DFT results

B3LYP-D4/C-PCM with no outer waters predicts that [Ga(HCO3)(OH)(H2O)4]⁺(aq) (octahedral, singlet, ligand bound by 1 O, protonated at O; ligand, in any protonation state: carbonate) has a d(O–H) of the most positively charged hydrogen of 0.973 angstrom, a ZPE of 373.4 kJ mol⁻¹ and a CN(Ga) of 6.